Simulation summary

Within hybrid DFT (HSE06), a neutral Zn vacancy (site 1 of 2) in CaPt2Zn [C2/m] (36 atoms per supercell) is found to have a density of states within about 0.4 eV of the Fermi level of 0.308 states/eV per atom.
In on the Pd site in Co3Pd2 [P63/mmc] (with 25% indium) was studied in DFT (r2SCAN), where its lattice constant a equals 2.701 Å, its mean distance from the doped site to its 12 nearest neighbours equals 2.753 Å and its change in volume per atom equals 5.091 %.